First-principles data

am-InGaZnO$_{4}$, In atom (neighbours O at 1.99, 2.12 and 2.20 Å; H at 1.81 Å; nearest metal Ga at 3.17 Å; 1.81 Å from the defect) at an O vacancy holding one H (charge +1; as H on metal; the missing O was bonded to 3 In and 1 Zn; nearest metals In at 2.1 Å, In at 2.3 Å, In at 2.4 Å, Zn at 2.4 Å and Zn at 3.0 Å)
functional: LAK ΔSCF on r2SCAN geometries
remark: not checked against measurements; a learned potential made the glass; without the cell's charged background, about 0.2 eV higher per unit of positive charge
XPS chemical shift ΔE$_{b}$ of the In 3d level relative to its mean in the defect-free film: 0.08 eV

TaC (tantalum(IV) carbide) (Fm$\bar{3}$m, cubic), Co interstitial defect (Co$_{i}$)
functional: r2SCAN
remark: not checked against measurements
E$_{sol}$(Co) vs. bulk Co: 4.68 eV